Relaxed structures from a DFT study of an extra Ar atom in amorphous W2N

They can include metastable forms, forms that only their symmetry keeps from distorting, and reference structures, such as a clean host or a free molecule. Many lattices were held, and may come from another functional. Learned potentials proposed many of the starting structures, and made any amorphous part.

A cell of the glass after its guest was taken out (36 N and 72 W atoms), relaxed in r2SCAN:
108
Lattice="11.2979 0.0015 0.185 0.0006 11.2636 0.0506 0.1836 0.0491 11.0177" pbc="T T T"
W 2.92 0.748 0.182
N 3.556 10.059 0.245
N 7.124 7.816 0.558
W 10.649 4.314 0.688
N 1.979 8.085 0.737
N 7.146 3.13 0.783
W 6.923 9.866 0.757
W 11.237 1.27 0.922
N 7.557 0.525 0.993
W 3.422 5.458 0.994
N 1.279 5.18 1.123
W 0.282 7.01 1.11
N 8.944 9.6 1.112
W 8.496 6.384 1.159
W 1.51 9.987 1.259
W 5.746 1.353 1.397
W 1.671 3.163 1.441
W 6.007 4.678 1.523
W 5.61 7.498 1.812
W 4.421 10.037 2.117
N 10.975 10.725 2.063
W 8.383 3.904 2.331
W 9.005 11.202 2.314
N 9.405 2.004 2.354
W 2.884 7.817 2.648
W 10.174 8.794 2.637
N 0.876 1.705 2.705
W 3.005 0.968 2.822
W 3.856 3.374 2.914
N 8.625 7.534 2.958
N 6.627 1.713 3.198
W 1.66 5.378 3.267
W 10.149 5.915 3.291
W 10.658 3.203 3.509
W 0.539 11.091 3.648
W 4.509 5.814 3.654
W 7.428 9.245 3.691
W 7.192 6.285 3.753
W 5.622 0.26 4.082
W 6.159 3.462 4.201
W 0.681 7.972 4.229
W 8.439 1.748 4.304
N 8.485 10.969 4.253
W 1.534 2.691 4.534
W 2.813 9.873 4.546
W 5.054 8.323 4.583
N 2.197 0.667 4.763
W 8.477 4.532 5.186
W 9.365 7.433 5.217
N 6.306 9.884 5.248
W 9.917 9.97 5.345
W 3.305 4.373 5.45
N 0.76 9.801 5.375
W 0.144 5.165 5.504
W 2.811 6.989 5.492
W 3.846 1.687 5.568
N 7.611 6.535 6.038
W 10.451 2.612 6.133
N 6.691 3.934 6.244
W 5.638 5.859 6.171
W 0.783 0.48 6.401
N 8.672 1.546 6.386
W 6.736 1.963 6.366
W 4.685 10.487 6.492
W 7.163 8.527 6.575
N 9.727 4.308 6.901
N 8.635 9.992 7.005
W 1.968 9.275 7.089
N 5.168 1.177 7.325
W 1.792 3.377 7.426
W 4.951 3.504 7.537
W 0.72 6.674 7.535
N 2.718 7.426 7.516
W 9.7 0.337 7.634
W 9.07 6.11 7.587
W 4.718 7.951 7.672
W 10.064 8.651 7.914
N 5.962 9.677 7.875
W 3.338 5.541 8.049
N 1.344 1.321 8.093
W 3.298 0.862 8.235
N 7.446 5.819 8.719
W 10.566 4.018 8.81
N 2.452 10.105 8.863
W 7.665 10.224 8.906
N 6.557 3.475 9.101
N 8.172 1.03 9.23
N 9.978 10.343 9.239
W 6.03 1.562 9.284
W 4.552 10.139 9.326
W 5.591 5.586 9.407
W 0.653 10.916 9.376
N 5.632 7.567 9.5
W 7.815 7.663 9.657
W 1.188 2.394 9.778
W 1.371 8.372 9.785
W 3.669 3.276 9.932
W 10.421 6.468 9.947
W 1.561 5.202 9.968
N 3.196 6.449 10.061
W 8.021 4.513 10.199
N 6.207 10.845 10.22
N 10.509 2.647 10.526
W 10.183 8.984 10.677
W 8.662 1.944 10.827
W 4.075 8.076 10.847
N 4.846 1.945 10.901
N 4.933 4.511 10.946

A cell of the glass after its guest was taken out (36 N and 72 W atoms), relaxed in r2SCAN:
108
Lattice="11.2979 0.0015 0.185 0.0006 11.2636 0.0506 0.1836 0.0491 11.0177" pbc="T T T"
W 2.996 0.758 0.143
N 3.495 10.05 0.154
N 7.424 0.609 0.335
W 6.763 9.897 0.533
N 7.111 7.878 0.56
N 1.984 8.06 0.678
N 7.127 3.185 0.77
W 10.63 4.455 0.796
W 3.429 5.399 0.939
W 11.138 1.185 1.142
N 1.302 5.198 1.09
W 8.484 6.471 1.176
W 0.259 7.103 1.181
W 1.589 9.92 1.326
W 5.81 1.463 1.468
W 1.73 3.124 1.45
W 5.929 4.635 1.514
N 8.491 9.784 1.682
W 5.597 7.415 1.77
W 4.434 9.984 1.984
N 11.037 10.627 2.066
W 8.145 0.419 2.264
W 8.36 3.959 2.332
N 9.374 1.991 2.476
W 2.927 7.766 2.579
W 10.162 8.86 2.61
N 0.839 1.688 2.728
W 3.018 0.904 2.775
W 3.884 3.317 2.925
N 8.66 7.512 3.142
W 1.707 5.339 3.195
N 6.776 1.589 3.345
W 10.151 5.909 3.332
W 10.649 3.245 3.485
W 4.509 5.757 3.648
W 7.573 9.31 3.628
W 0.547 11.047 3.637
W 7.205 6.205 3.657
W 5.487 0.153 3.913
W 0.728 7.97 4.144
W 6.183 3.329 4.305
N 8.739 11.011 4.252
W 8.509 1.875 4.513
W 1.48 2.617 4.536
W 5.135 8.362 4.465
W 2.818 9.803 4.459
N 2.188 0.629 4.741
N 6.359 9.969 5.169
W 8.54 4.547 5.273
W 9.467 7.426 5.276
W 3.291 4.298 5.445
W 0.275 5.191 5.361
W 2.86 6.955 5.417
N 0.836 9.751 5.373
W 10.021 9.978 5.36
W 3.822 1.599 5.554
N 7.681 6.57 6.004
W 5.708 5.904 6.101
W 10.512 2.743 6.194
N 6.728 3.992 6.224
W 0.776 0.49 6.406
W 4.652 10.431 6.399
N 8.669 1.577 6.45
W 7.183 8.533 6.477
N 8.678 9.953 6.971
W 1.96 9.207 7.06
N 4.987 1.199 7.21
W 5.139 3.379 7.231
N 9.311 4.097 7.209
W 1.63 3.321 7.439
N 2.68 7.305 7.444
W 9.699 0.299 7.647
W 9.138 6.12 7.635
W 0.696 6.588 7.575
W 4.678 7.852 7.569
N 5.877 9.549 7.754
W 3.357 5.4 7.957
W 10.124 8.671 8.014
W 8.012 2.68 8.103
W 3.13 0.76 8.174
N 1.165 1.31 8.16
N 7.477 5.78 8.705
W 7.619 9.975 8.762
N 2.318 10.057 8.841
N 9.604 1.866 8.929
N 6.434 3.509 8.965
W 10.441 3.883 8.968
W 5.75 1.482 9.075
W 4.456 10.024 9.211
W 5.571 5.477 9.323
N 9.763 10.372 9.341
N 5.616 7.468 9.439
W 0.503 10.861 9.402
W 7.75 7.641 9.639
W 3.62 3.233 9.814
W 1.251 8.382 9.801
W 1.167 2.312 9.887
W 1.534 5.158 9.949
N 6.155 10.854 9.863
N 3.162 6.375 9.999
W 10.39 6.592 10.046
W 8.061 4.673 10.328
N 4.88 1.829 10.804
W 8.751 2.161 10.776
W 4.048 7.997 10.762
N 10.638 2.721 10.898
N 4.907 4.425 10.87
W 9.88 9.046 10.854

A cell of the glass with one added Ar atom (1 Ar, 36 N and 72 W atoms), relaxed in r2SCAN:
109
Lattice="11.2979 0.0015 0.185 0.0006 11.2636 0.0506 0.1836 0.0491 11.0177" pbc="T T T"
W 2.978 0.837 0.144
N 3.541 10.117 0.214
W 10.643 4.358 0.623
N 7.197 7.66 0.578
W 6.734 9.58 0.62
N 7.124 3.178 0.693
N 2.016 8.084 0.66
W 3.444 5.402 0.948
N 1.288 5.17 1.064
W 8.631 6.364 1.133
W 0.327 7.067 1.191
W 11.212 1.197 1.271
W 1.602 9.934 1.321
W 1.782 3.112 1.402
W 5.702 1.961 1.53
W 5.983 4.757 1.493
N 8.452 9.746 1.7
W 5.59 7.456 1.828
N 6.064 11.23 1.787
W 4.309 9.997 2.091
N 11.052 10.601 2.08
W 8.368 3.898 2.215
W 7.955 0.313 2.492
N 9.366 1.885 2.453
W 2.919 7.757 2.576
W 10.165 8.824 2.609
W 2.905 0.9 2.829
N 0.858 1.702 2.804
W 3.916 3.283 2.955
N 8.669 7.457 3.053
W 1.723 5.332 3.196
W 10.171 5.871 3.309
W 10.694 3.262 3.428
N 6.816 1.725 3.503
W 4.522 5.759 3.643
W 7.215 6.194 3.651
W 7.563 9.211 3.671
W 0.547 11.011 3.675
W 5.526 0.145 3.877
W 0.729 7.983 4.155
N 8.774 10.972 4.226
W 8.632 1.949 4.467
W 6.068 3.298 4.472
W 5.118 8.374 4.485
W 2.814 9.811 4.509
W 1.485 2.642 4.597
N 2.187 0.649 4.805
W 8.641 4.512 5.1
W 9.425 7.485 5.208
N 6.366 9.999 5.195
W 0.29 5.185 5.361
W 2.855 6.977 5.413
N 0.838 9.756 5.43
W 10.032 9.988 5.435
W 3.298 4.328 5.453
W 3.871 1.588 5.563
N 7.615 6.659 5.94
W 5.662 5.972 6.092
N 6.665 4.238 6.241
N 8.808 1.469 6.313
W 0.829 0.563 6.441
W 10.551 2.709 6.368
W 4.683 10.435 6.431
W 7.128 8.573 6.511
N 8.628 9.924 7.026
N 9.261 4.31 7.054
W 1.97 9.237 7.119
N 5.031 1.16 7.276
W 7.855 2.913 7.296
W 5.134 3.339 7.275
N 2.752 7.349 7.438
W 1.898 3.271 7.455
W 9.085 6.3 7.521
W 0.733 6.746 7.484
W 9.689 0.277 7.674
W 4.691 7.915 7.655
N 5.902 9.623 7.85
W 3.416 5.459 7.986
W 10.148 8.702 8.009
N 1.283 1.331 8.181
W 3.219 0.796 8.265
W 10.816 4.346 8.448
N 7.945 1.316 8.63
N 7.514 5.714 8.715
N 6.559 3.448 8.934
W 7.661 9.92 8.879
N 2.352 10.091 8.903
W 5.938 1.458 9.097
W 5.609 5.465 9.328
W 4.519 10.102 9.319
W 0.467 10.949 9.296
W 9.609 2.344 9.424
N 5.654 7.437 9.444
N 9.764 10.329 9.403
W 7.775 7.574 9.624
W 3.645 3.229 9.847
W 1.248 8.445 9.815
W 1.003 2.393 9.889
W 1.598 5.175 9.952
N 3.243 6.402 10.008
W 10.431 6.612 9.99
N 6.277 10.837 10.083
W 8.121 4.384 10.189
N 4.99 1.823 10.804
W 4.098 8.026 10.801
N 4.947 4.443 10.865
W 9.986 8.947 10.86
Ar 8.488 0.787 11.104
N 10.505 2.511 11.154

A cell of the glass after its guest was taken out (36 N and 72 W atoms), relaxed in r2SCAN:
108
Lattice="11.2979 0.0015 0.185 0.0006 11.2636 0.0506 0.1836 0.0491 11.0177" pbc="T T T"
W 2.983 0.834 0.135
N 10.244 2.467 0.217
N 3.551 10.098 0.201
N 7.175 7.702 0.545
N 7.197 3.169 0.629
W 10.63 4.373 0.623
W 6.831 9.682 0.585
N 2.028 8.053 0.669
W 3.426 5.377 0.944
N 1.286 5.146 1.059
W 8.602 6.382 1.123
W 0.32 7.054 1.184
W 11.076 1.15 1.322
W 1.629 9.908 1.315
W 1.752 3.083 1.382
W 5.816 1.987 1.521
W 5.997 4.756 1.454
N 8.53 9.775 1.664
W 5.623 7.478 1.804
N 6.107 11.238 1.755
W 4.33 9.993 2.075
N 11.084 10.547 2.081
W 8.345 3.909 2.222
W 8.019 0.358 2.313
N 9.333 1.927 2.461
W 2.931 7.748 2.58
W 10.188 8.8 2.621
W 2.895 0.886 2.813
N 0.828 1.683 2.791
W 3.925 3.261 2.931
N 8.661 7.476 3.051
W 1.722 5.306 3.198
W 10.164 5.873 3.304
W 10.675 3.268 3.426
N 6.829 1.652 3.516
W 4.534 5.744 3.61
W 7.217 6.205 3.64
W 7.594 9.254 3.657
W 0.55 10.999 3.684
W 5.521 0.152 3.869
W 0.748 7.974 4.171
N 8.819 11.014 4.163
W 6.086 3.292 4.449
W 8.615 1.918 4.483
W 5.146 8.389 4.479
W 2.823 9.808 4.518
W 1.466 2.635 4.594
N 2.174 0.647 4.794
W 8.604 4.501 5.115
W 9.434 7.487 5.202
N 6.388 10.032 5.174
W 3.295 4.313 5.442
W 0.259 5.192 5.365
W 2.885 6.966 5.405
N 0.835 9.749 5.446
W 10.024 10.009 5.417
W 3.861 1.573 5.56
N 7.628 6.679 5.947
W 5.679 5.977 6.072
N 6.683 4.226 6.238
W 10.54 2.712 6.35
N 8.793 1.456 6.352
W 4.706 10.445 6.422
W 0.82 0.519 6.464
W 7.156 8.597 6.52
N 8.663 9.951 7.03
N 9.247 4.303 7.059
W 1.97 9.212 7.126
N 5.024 1.173 7.283
W 7.855 2.904 7.335
W 5.138 3.344 7.257
N 2.765 7.34 7.43
W 1.85 3.263 7.481
W 9.095 6.311 7.526
W 0.736 6.713 7.495
W 4.716 7.916 7.642
W 9.728 0.293 7.682
N 5.926 9.642 7.854
W 3.402 5.45 7.973
W 10.155 8.712 8.023
N 1.261 1.335 8.204
W 3.205 0.805 8.274
W 10.722 4.251 8.505
N 7.907 1.28 8.748
N 7.5 5.736 8.702
N 6.535 3.46 8.917
W 7.688 10.013 8.906
N 2.368 10.078 8.898
W 5.904 1.463 9.144
W 5.595 5.46 9.316
W 4.52 10.099 9.302
N 5.659 7.447 9.443
N 9.791 10.395 9.423
W 0.518 10.929 9.363
W 9.469 2.26 9.593
W 7.778 7.615 9.59
W 3.615 3.222 9.844
W 1.265 8.416 9.823
W 0.917 2.364 9.942
W 1.574 5.167 9.927
N 3.237 6.386 10.006
W 10.423 6.614 9.989
N 6.26 10.872 10.091
W 8.139 4.446 10.168
N 4.978 1.83 10.838
W 4.105 8.018 10.79
N 4.932 4.433 10.852
W 9.968 8.992 10.859

A cell of the glass after its guest was taken out (36 N and 72 W atoms), relaxed in r2SCAN:
108
Lattice="11.2979 0.0015 0.185 0.0006 11.2636 0.0506 0.1836 0.0491 11.0177" pbc="T T T"
W 2.97 0.817 0.082
N 3.541 10.09 0.171
N 7.158 7.695 0.545
W 6.82 9.668 0.57
N 7.097 3.198 0.719
W 10.667 4.325 0.652
N 1.99 8.085 0.675
W 3.439 5.402 0.942
W 11.082 1.222 0.996
N 1.289 5.155 1.089
W 8.58 6.391 1.138
W 0.287 7.043 1.158
W 1.566 9.968 1.243
W 1.708 3.098 1.377
W 5.659 1.864 1.542
W 5.966 4.736 1.543
N 8.53 9.721 1.651
W 5.61 7.497 1.827
N 5.973 11.15 1.772
N 11.032 10.666 2.014
N 9.264 1.899 2.111
W 4.266 9.959 2.054
W 7.908 0.3 2.217
W 8.386 3.953 2.292
W 2.877 7.769 2.579
W 10.189 8.86 2.612
N 0.805 1.697 2.687
W 2.883 0.924 2.787
W 3.888 3.321 2.912
N 8.707 7.466 3.094
W 1.73 5.333 3.208
W 10.181 5.885 3.313
N 6.791 1.637 3.431
W 10.636 3.2 3.388
W 4.529 5.792 3.634
W 0.521 11.035 3.596
W 7.229 6.21 3.699
W 7.614 9.225 3.681
W 5.533 0.076 3.853
N 8.781 11.017 4.133
W 0.727 7.996 4.192
W 6.207 3.379 4.257
W 8.648 1.888 4.362
W 1.52 2.705 4.475
W 5.148 8.37 4.497
W 2.832 9.873 4.498
N 2.12 0.686 4.79
W 8.535 4.49 5.204
W 9.458 7.486 5.197
N 6.412 9.968 5.198
W 0.27 5.195 5.365
W 2.921 6.985 5.407
N 0.811 9.778 5.369
W 9.994 10.081 5.395
W 3.377 4.289 5.453
W 3.833 1.557 5.554
N 7.678 6.623 6.007
W 5.754 5.868 6.127
W 10.579 2.695 6.177
N 8.656 1.595 6.311
N 6.817 3.918 6.261
W 0.742 0.513 6.421
W 4.728 10.431 6.406
W 7.244 8.576 6.593
N 8.728 10.039 7.032
N 9.449 4.239 7.087
W 1.973 9.23 7.073
N 5.1 1.183 7.225
W 5.207 3.317 7.265
W 1.74 3.345 7.422
N 2.773 7.351 7.424
W 9.19 6.276 7.526
W 0.774 6.665 7.513
W 4.743 7.885 7.611
W 9.554 0.487 7.753
W 8.191 2.821 7.879
N 5.941 9.63 7.852
W 3.399 5.442 7.956
W 10.171 8.684 7.988
N 1.272 1.303 8.127
W 3.237 0.794 8.17
N 7.591 5.714 8.641
W 10.574 4.044 8.787
N 2.368 10.061 8.849
W 7.719 10.011 8.906
N 6.572 3.458 8.989
W 5.929 1.46 9.163
W 5.694 5.474 9.2
N 8.066 1.306 9.27
W 4.514 10.092 9.261
N 9.836 10.369 9.382
W 0.506 10.882 9.362
N 5.663 7.417 9.489
W 7.816 7.594 9.596
W 1.183 2.338 9.817
W 3.682 3.293 9.808
W 1.288 8.392 9.808
W 1.589 5.186 9.93
N 3.149 6.458 10.002
W 10.442 6.574 9.99
N 6.231 10.843 10.074
W 8.113 4.62 10.29
N 10.554 2.661 10.542
N 4.938 1.906 10.814
N 4.983 4.59 10.821
W 4.081 8.04 10.774
W 9.966 8.989 10.841
W 8.719 2.068 10.966

A cell of the glass after its guest was taken out (36 N and 72 W atoms), relaxed in r2SCAN:
108
Lattice="11.2979 0.0015 0.185 0.0006 11.2636 0.0506 0.1836 0.0491 11.0177" pbc="T T T"
W 3.124 0.839 0.208
N 3.504 10.088 0.21
N 10.216 2.436 0.274
W 10.599 4.367 0.629
N 7.145 7.819 0.603
W 6.776 9.853 0.599
N 7.294 0.561 0.672
N 2.005 8.027 0.682
N 7.141 3.185 0.756
W 3.421 5.376 0.94
N 1.272 5.152 1.066
W 8.57 6.441 1.149
W 0.298 7.036 1.191
W 11.029 1.09 1.398
W 1.72 3.105 1.408
W 1.715 9.872 1.395
W 5.782 1.717 1.51
W 5.886 4.605 1.548
N 8.593 9.791 1.664
W 5.601 7.44 1.804
W 4.502 9.989 2.05
N 11.161 10.49 2.079
W 8.358 0.453 2.206
W 8.338 3.996 2.253
N 9.405 2.093 2.586
W 2.936 7.736 2.596
W 10.184 8.791 2.637
W 2.987 0.889 2.787
N 0.829 1.693 2.787
W 3.879 3.291 2.966
N 8.613 7.539 3.094
W 1.71 5.322 3.204
W 10.166 5.92 3.32
N 6.863 1.537 3.358
W 10.703 3.362 3.484
W 7.207 6.202 3.647
W 7.537 9.351 3.584
W 4.516 5.763 3.65
W 0.557 11.021 3.701
W 5.457 0.251 3.931
W 0.76 7.981 4.174
N 8.833 10.996 4.22
W 6.144 3.268 4.386
W 8.516 1.909 4.498
W 5.118 8.389 4.487
W 2.813 9.787 4.506
W 1.464 2.617 4.6
N 2.159 0.629 4.773
W 8.589 4.532 5.13
N 6.366 10.054 5.147
W 9.428 7.498 5.233
W 0.285 5.211 5.402
W 2.858 6.956 5.424
W 10.024 9.995 5.446
W 3.302 4.278 5.456
N 0.834 9.76 5.455
W 3.809 1.562 5.604
N 7.613 6.643 5.913
W 5.653 5.936 6.083
N 6.679 4.185 6.217
N 8.811 1.451 6.347
W 10.532 2.702 6.318
W 7.109 8.568 6.439
W 4.677 10.433 6.42
W 0.811 0.527 6.48
N 8.649 9.916 7.029
N 9.268 4.312 7.051
W 1.956 9.225 7.132
N 5.007 1.156 7.28
W 7.881 2.905 7.329
W 5.147 3.319 7.27
W 1.775 3.277 7.519
W 9.096 6.303 7.548
W 0.725 6.696 7.55
N 2.727 7.319 7.451
W 4.678 7.88 7.623
W 9.678 0.277 7.706
N 5.888 9.584 7.812
W 3.397 5.42 7.98
W 10.168 8.706 8.077
N 1.256 1.353 8.234
W 3.182 0.778 8.266
W 10.676 4.205 8.537
N 7.901 1.259 8.72
N 7.512 5.755 8.732
W 7.634 9.931 8.847
N 6.561 3.449 8.92
N 2.305 10.083 8.915
W 5.901 1.46 9.115
W 5.608 5.441 9.301
W 4.451 10.03 9.281
W 0.428 10.932 9.288
N 5.614 7.425 9.463
N 9.718 10.368 9.452
W 9.427 2.223 9.657
W 7.723 7.604 9.675
W 3.586 3.244 9.818
W 1.542 5.153 9.941
W 1.223 8.433 9.853
W 0.88 2.315 10.008
N 3.176 6.373 10.001
W 10.377 6.585 10.018
N 6.153 10.796 9.984
W 8.113 4.387 10.234
N 4.994 1.883 10.774
N 4.926 4.429 10.845
W 4.051 7.98 10.796
W 9.974 8.984 10.893

A cell of the glass with one added Ar atom (1 Ar, 36 N and 72 W atoms), relaxed in r2SCAN:
109
Lattice="11.2979 0.0015 0.185 0.0006 11.2636 0.0506 0.1836 0.0491 11.0177" pbc="T T T"
W 2.991 0.728 0.122
N 3.522 10.008 0.105
N 7.331 0.594 0.561
N 7.175 7.844 0.616
W 6.786 9.845 0.626
W 10.673 4.344 0.712
N 1.989 8.031 0.666
N 7.228 3.159 0.75
W 3.455 5.358 0.985
W 11.002 1.22 1.08
N 1.304 5.155 1.121
W 8.572 6.448 1.176
W 0.275 7.035 1.193
W 1.573 9.912 1.249
W 1.702 3.078 1.418
W 5.969 4.577 1.56
W 5.748 1.513 1.669
W 5.616 7.361 1.772
N 8.519 9.817 1.757
W 4.42 9.855 1.939
N 11.05 10.633 1.984
W 8.407 3.962 2.314
W 8.013 0.408 2.438
N 9.332 1.974 2.453
W 2.896 7.714 2.544
W 10.191 8.855 2.623
W 3 0.859 2.711
N 0.782 1.668 2.691
W 3.856 3.289 2.935
W 1.719 5.311 3.233
N 8.689 7.517 3.15
W 10.181 5.903 3.351
W 10.666 3.24 3.454
N 6.68 1.548 3.625
W 4.519 5.73 3.647
W 0.492 11.012 3.598
W 7.22 6.225 3.666
W 7.637 9.304 3.678
W 5.396 11.208 3.841
W 0.733 7.968 4.172
W 6.373 3.518 4.324
N 8.778 11.059 4.349
W 5.109 8.27 4.443
W 2.785 9.776 4.409
W 8.591 2.01 4.516
W 1.499 2.65 4.501
N 2.022 0.582 4.65
W 8.658 4.616 5.242
W 9.453 7.515 5.236
N 6.342 9.777 5.153
W 3.356 4.236 5.438
W 0.318 5.21 5.411
W 2.872 6.945 5.409
N 0.837 9.745 5.399
W 10.033 10.047 5.439
N 4.872 2.706 5.475
W 3.58 1.257 5.649
N 7.712 6.54 6.01
W 5.709 5.881 6.129
W 10.641 2.74 6.282
W 4.694 10.254 6.341
N 6.751 4.112 6.356
W 0.752 0.487 6.461
N 8.831 1.681 6.476
Ar 6.58 0.614 6.604
W 7.23 8.469 6.56
N 9.523 4.332 7.118
W 1.956 9.182 7.075
N 8.698 9.987 7.065
N 2.737 7.301 7.423
W 1.797 3.257 7.475
W 5.019 3.308 7.453
W 9.191 6.287 7.609
W 0.763 6.633 7.596
W 4.708 7.803 7.647
W 9.684 0.369 7.741
W 8.04 3.11 7.715
N 5.904 9.477 7.809
W 3.386 5.382 7.992
W 10.169 8.731 8.048
W 3.246 0.834 8.155
N 1.29 1.261 8.204
N 7.523 5.753 8.718
N 2.326 10.019 8.847
W 10.525 4.019 8.896
W 7.668 9.922 8.861
N 7.974 1.379 8.967
N 6.482 3.477 8.966
W 4.489 10.104 9.165
W 5.833 1.473 9.313
W 5.602 5.451 9.374
N 9.763 10.39 9.426
W 0.504 10.872 9.388
N 5.652 7.434 9.477
W 7.789 7.605 9.667
W 1.251 8.381 9.821
W 1.117 2.316 9.887
W 3.608 3.238 9.9
W 1.571 5.15 9.974
N 3.225 6.346 10.019
N 6.185 10.772 9.995
W 10.426 6.6 10.053
W 8.127 4.628 10.313
W 8.639 2.024 10.666
N 10.502 2.67 10.658
W 4.077 7.976 10.744
N 4.929 1.847 10.903
N 4.957 4.403 10.916
W 9.941 9.027 10.893

A cell of the glass after its guest was taken out (36 N and 72 W atoms), relaxed in r2SCAN:
108
Lattice="11.2979 0.0015 0.185 0.0006 11.2636 0.0506 0.1836 0.0491 11.0177" pbc="T T T"
N 3.514 10.027 0.13
W 3.044 0.757 0.16
N 7.316 0.599 0.536
N 7.163 7.84 0.608
W 6.777 9.842 0.614
N 7.242 3.145 0.73
W 10.682 4.345 0.721
N 1.996 8.03 0.686
W 3.464 5.366 0.982
W 10.983 1.223 1.094
N 1.31 5.16 1.128
W 8.565 6.443 1.175
W 0.277 7.036 1.202
W 1.584 9.91 1.255
W 1.692 3.086 1.445
W 5.972 4.575 1.544
W 5.753 1.506 1.628
N 8.514 9.819 1.74
W 5.615 7.386 1.794
W 4.431 9.896 1.987
N 11.057 10.633 1.984
W 8.405 3.971 2.304
W 8.073 0.435 2.382
N 9.342 1.996 2.504
W 2.918 7.729 2.566
W 10.187 8.855 2.626
W 2.986 0.855 2.746
N 0.785 1.659 2.704
W 3.866 3.294 2.924
N 8.69 7.524 3.137
W 1.729 5.321 3.238
W 10.184 5.909 3.355
W 10.663 3.25 3.483
N 6.7 1.566 3.56
W 4.535 5.747 3.649
W 0.525 10.996 3.6
W 7.226 6.234 3.676
W 7.625 9.316 3.674
W 5.442 11.27 3.923
W 0.747 7.971 4.158
W 6.375 3.548 4.308
N 8.834 11.047 4.288
W 8.533 1.966 4.538
W 1.5 2.662 4.523
W 5.144 8.318 4.487
W 2.823 9.78 4.492
N 2.028 0.611 4.698
W 9.456 7.508 5.242
N 6.408 9.908 5.208
W 8.666 4.603 5.251
N 4.886 2.733 5.439
W 3.358 4.241 5.44
W 0.308 5.166 5.404
W 2.895 6.954 5.404
N 0.841 9.739 5.399
W 10.047 10.037 5.437
W 3.636 1.256 5.669
N 7.715 6.555 6.015
W 5.716 5.894 6.144
W 10.566 2.683 6.304
N 6.741 4.138 6.349
N 8.7 1.511 6.433
W 4.729 10.334 6.38
W 0.756 0.508 6.469
W 7.22 8.495 6.538
W 1.907 9.148 7.1
N 8.711 9.959 7.052
N 9.419 4.265 7.162
W 5.05 3.281 7.423
N 2.739 7.291 7.419
W 1.772 3.262 7.474
W 7.964 2.962 7.594
W 9.179 6.259 7.624
W 0.755 6.603 7.588
W 4.712 7.816 7.647
W 9.658 0.336 7.745
N 5.916 9.503 7.817
W 3.385 5.388 7.987
W 10.165 8.719 8.061
W 3.266 0.868 8.156
N 1.3 1.269 8.218
N 7.516 5.772 8.724
W 7.635 9.973 8.835
N 7.917 1.262 8.912
N 6.5 3.453 8.944
W 10.517 3.991 8.883
N 2.31 9.997 8.854
W 5.839 1.442 9.249
W 4.457 10.098 9.165
W 5.608 5.459 9.341
N 9.788 10.392 9.437
W 0.512 10.875 9.38
N 5.648 7.444 9.491
W 7.787 7.63 9.661
W 1.249 8.348 9.834
W 1.126 2.311 9.915
W 3.615 3.262 9.877
W 1.57 5.157 9.975
N 3.207 6.37 10.018
N 6.138 10.763 10.01
W 10.416 6.585 10.057
W 8.121 4.602 10.283
W 8.628 2.006 10.588
N 10.492 2.677 10.655
W 4.074 7.993 10.761
N 4.946 1.863 10.859
N 4.969 4.425 10.896
W 9.958 9.028 10.895

A cell of the glass with one added Ar atom (1 Ar, 36 N and 72 W atoms), relaxed in r2SCAN:
109
Lattice="11.2979 0.0015 0.185 0.0006 11.2636 0.0506 0.1836 0.0491 11.0177" pbc="T T T"
W 3.027 0.656 0.124
N 3.538 9.994 0.286
Ar 7.319 1.765 0.525
N 9.681 0.656 0.591
W 10.655 4.304 0.579
N 7.078 7.703 0.553
N 7.512 4.683 0.733
N 1.97 7.997 0.703
W 6.776 9.626 0.69
W 0.334 0.877 0.762
W 3.406 5.404 0.972
N 1.333 5.212 1.099
W 0.247 6.963 1.147
W 8.54 6.442 1.153
W 1.536 3.139 1.421
W 1.664 9.808 1.483
W 5.806 4.677 1.742
W 5.071 1.819 1.845
N 8.306 9.958 1.824
W 5.502 7.424 1.859
N 11.094 10.457 2.069
W 4.493 9.911 2.162
W 9.382 0.295 2.535
W 8.266 4.056 2.547
N 9.135 2.246 2.583
W 10.081 8.779 2.59
N 0.742 1.693 2.681
W 2.861 7.723 2.684
W 2.919 0.871 2.791
W 3.63 3.443 2.988
N 8.539 7.502 2.975
N 6.438 1.62 3.223
W 1.591 5.328 3.229
W 10.116 5.909 3.272
W 10.623 3.332 3.51
W 7.306 9.213 3.594
W 0.462 11.074 3.717
W 4.412 5.81 3.757
W 7.132 6.299 3.787
W 5.57 0.052 4.047
W 0.646 8.027 4.206
W 8.155 1.853 4.348
N 8.215 11.013 4.255
W 6.003 3.344 4.354
W 1.447 2.619 4.512
W 2.868 9.815 4.544
W 5.01 8.258 4.651
N 2.137 0.632 4.773
W 9.34 7.548 5.132
W 8.365 4.53 5.197
W 9.685 10.108 5.193
N 6.274 9.79 5.295
N 0.885 9.694 5.386
W 3.266 4.302 5.544
W 0.095 5.237 5.509
W 2.747 6.89 5.504
W 3.835 1.554 5.581
N 7.656 6.578 5.962
W 10.454 2.606 6.075
N 8.653 1.562 6.225
W 5.74 5.782 6.238
W 0.673 0.332 6.334
N 6.8 3.846 6.337
W 4.649 10.43 6.511
W 7.141 8.489 6.597
N 9.687 4.361 6.809
N 8.576 9.907 7.009
W 2.014 9.208 7.135
N 5.134 1.148 7.285
W 5.125 3.31 7.315
W 1.713 3.344 7.43
W 9.572 0.338 7.476
W 9.192 6.28 7.453
N 2.741 7.345 7.52
W 0.767 6.61 7.613
W 4.706 7.853 7.697
W 8.106 2.822 7.796
N 1.364 1.308 7.95
W 10.1 8.746 7.941
N 5.895 9.596 7.918
W 3.392 5.433 8.038
W 3.279 0.823 8.23
N 7.424 5.835 8.417
W 10.58 3.974 8.657
N 7.961 1.165 8.806
W 7.688 10.011 8.925
N 6.623 3.484 9.038
N 2.414 10.02 8.953
W 0.48 10.889 9
W 5.912 1.453 9.21
W 5.628 5.403 9.292
W 4.519 10.062 9.355
N 9.766 10.458 9.368
N 5.636 7.399 9.525
W 7.751 7.598 9.568
W 1.205 2.271 9.743
W 9.877 1.436 9.865
W 3.696 3.23 9.858
W 8.336 4.791 9.891
W 1.572 5.082 9.944
W 10.443 6.553 9.94
W 1.152 8.441 9.857
N 3.191 6.336 10.05
N 6.271 10.841 10.203
N 9.586 3.333 10.483
W 4.051 7.979 10.825
W 10.057 8.946 10.774
N 4.877 1.859 10.892
N 5.029 4.481 10.923
